A neutral bismuth vacancy (VBi) in Ag2BiY5 (space group I4/mcm, tetragonal) was studied in PBEsol, where its M_tot(with vacancy) − M_tot(pristine) equals 0.00 μ_B.